Computed values

HSE06 gives hexagonal RbY2TlS4 (space group P-6m2) (using the RbY2TlSe4 cell parameters) a calculated E_gap of 2.76 eV. PET-OMat-S (machine-learned potential) gives monoclinic ordered Hf0.25Ti0.75O2 (space group P2/m) an atomic volume of 11.2 Å³/atom.